Calculated properties

near-interfacial O_i defect in an a-HfO2/a-In2O3 stack, distance to interface 1 = 1.4 Å, in a-In2O3, local coordination 2 In + 1 O at q = +2, 4 In at q = -2 by TASK (remark: one site in one model; a metastable level in HSE06; the glass itself may hold the carrier; includes a wider rearrangement of the stack; the defect moves or rebonds away from this site; not converged with the cell's size; its depth differs with its charge; the same calculation in HSE06 missed its lab check) → E_t − E_v (+2/+1), a-In2O3 0.10 eV